DFT-r2SCAN run on Hf4C2SiGe (space group P-6m2, no. 187), neutral silicon-site vacancy (V_Si), 32-atom supercell, elemental reference states (remark: doubtful) finished: defect formation energy = 2.03 eV
r2SCAN+SOC run on Sc3Zn2Ga (space group P4/mmm), (110) surface, 4.7 Å film finished: surface energy σ = 1.41 J/m²
DFT-HSE06 run on lead(IV) sulfide, (010)-oriented film, ~10 Å thick finished: electron affinity χ = 3.19 eV
DFT-r2SCAN run on BaSb2B2O7 (space group R32), Hf substituting for Sb, 1 in 8 finished: a = 5.070 angstrom, c = 21.85 angstrom, average distance from the impurity site to the 3 nearest atoms = 1.944 angstrom, relative change in mean atomic volume = -2.047 %
SevenNet-0 (machine-learned potential) run on Cr5MgTeSe7 (space group R3m, no. 160) finished: ΔEf = -0.58 eV/atom
DFT-r2SCAN run on Cu2YAs2 (space group P-3m1, no. 164) finished: a = 4.051 angstrom, c = 6.538 angstrom
SevenNet-0 (machine-learned potential) run on Sn2MgCaO6 (space group R3, no. 146) finished: volume = 12.7 Å³/atom
PBEsol+DMFT run on NiPdFe (space group I4mm, no. 107), (100) surface, 3.9 Å thick layer finished: long-time d-shell moment in the paramagnet (maximum over sites) = 2.832 Bohr magnetons, largest equal-time local magnetic moment of any d shell = 2.948 Bohr magnetons
DFT-PBEsol run on AlGa6BP4Sb4 (space group Cm, no. 8) finished: volume = 22.9 Å³/atom
GAM run on Ru9WTa2 (space group P4/mmm, no. 123), neutral ruthenium-site vacancy (V_Ru) (site 1 of 4), calculated in a cell of 48 atoms finished: density of electronic states g(E) within roughly 0.4 eV on either side of the Fermi level = 1.109 states/eV per atom
DFT-r2SCAN run on Pb7SSe4Te2 (space group C2/m, no. 12) finished: a = 7.655 angstrom, lattice parameter b = 4.420 angstrom, c = 25.36 angstrom
MACE-MPA-0 (machine-learned potential) run on SnGe3 (space group R-3), (11-20) surface, 10.3 Å film finished: surface energy σ = 0.57 J/m²